formula	symmetry	system	theory	remark	result	experiment
FeRhCo2(100) surface	I-4m2, #119	7.2 Å slab	HSE06 hybrid DFT	doubtful: it includes the strain energy of another functional's geometry	surface formation energy 1.93 J/m^2	-
D022 NbPd3	I4/mmm	In substituting for Nb, 1 in 9	SevenNet-0 (machine-learned potential)	-	substitution energy E_sub -0.25 eV	-
In3BiTe4	I4/mmm, #139	-	HSE06 hybrid DFT	-	DOS within ~0.4 eV of EF 0.421 states/eV per atom	-
CmCl3(0001) surface	P6_3/m, #176	10.3 Å slab	HSE06 hybrid DFT	-	ionization energy 7.63 eV	-
orthorhombic platinum monosilicide(110) surface	Pnma, #62	6.1 Å slab	r2SCAN meta-GGA	-	electron work function 4.95 eV	PtSi (Pnma): work function = 4.97 eV
La3SnO2	I4/mmm	N substituting for O, 1 in 10	r2SCAN+D3(BJ)	-	DOS within ~0.4 eV of EF 0.328 states/eV per atom	-
LiCrSe2	R-3m	(11-20) surface, 3.7 Å film	r2SCAN+rVV10	-	maximum local spin moment 3.078 Bohr magnetons	-
GeAs2Te4	R-3m, #166	-	rVV10	-	unit-cell parameter a 4.197 Å; lattice constant c 40.23 Å	a = 4.083, c = 40.38 Å (trigonal)
Mg4In2AsPN8	Pm, #6	-	r2SCAN meta-GGA	doubtful	mh* (harmonic average over directions) 1.592 mₑ	-
In2Al(001) surface	C2/c, #15	8.9 Å slab	MGGAC	-	electron work function 4.08 eV	-
FrRb2Br3	P-3m1, #164	neutral Fr-on-Rb antisite (Fr(Rb)), 24 atoms per supercell	HSE06 hybrid DFT	-	calculated largest energy gap near the Fermi level 5.183 eV; calculated HOMO-LUMO gap 5.183 eV	-
Rb2KAs	P63/mmc	-	DFT-LDA	doubtful: it includes the strain energy of another functional's geometry	formation energy -0.34 eV/atom	-
Na3CrH6	R-3, #148	Cd at the Cr position (Cd(Cr)), sublattice concentration 1/7	DFT-LDA	-	net magnetic moment of the simulation cell (spin only) 17 Bohr magnetons; maximum local spin moment 2.808 Bohr magnetons	-
Nb7Rh6(10-11) surface	R-3m, #166	4.4 Å slab	r2SCAN+SOC	-	DOS within ~0.2 eV of EF 1.317 states/eV per atom	-
Ti6Rh8NiPd	I4/mmm, #139	-	DFT-LDA	doubtful: it includes the strain energy of another functional's geometry	excess enthalpy over a mechanical mixture of P4/mmm Ti3Rh4Pd and P4/mmm Ti3Rh4Ni -3.920 meV atom⁻¹	-
Ti2Mo2Ru(110) surface	I4/mmm, #139	6.5 Å slab	rMS-RPBEl	-	DOS within ~0.2 eV of EF 0.852 states/eV per atom	-